{"compound": "WMoGe4", "space_group": "Cmmm", "system": "neutral V_Mo, 36-atom supercell, referenced to the pure elements", "method": "r2SCAN", "formation energy [eV]": 2.07}
{"compound": "rutile CrO2", "space_group": "P42/mnm", "system": "(100) surface, 8.8 Å film", "method": "vdW-DF-cx", "work function [eV]": 5.98}